Calculated properties

(2×2)-O_fcc/Ir(111) at θ_O = 0.25, surface Ir atom (bonded to O and 9 Ir, and to Ga of the adsorbate; 1.2 Å below the adsorbate-free surface's top heavy atom; one of 3 alike) beside reacted GaMe3 (split into CH3Ga (on Ir) and 2 × CH3 (on Ir)), adsorbate coverage of 0.98 per nm² | PBEsol ΔSCF on r²SCAN+rVV10 geometries (remark: its lab check passed, but had no case like this; other products may be lower) | binding energy of the Ir 4f7/2 photoemission line (zero at the Fermi level, calibrated using one measured line): 60.67 eV | Ir 4f7/2 chemical shift referenced to the substrate's own Ir 4f7/2 line: -0.13 eV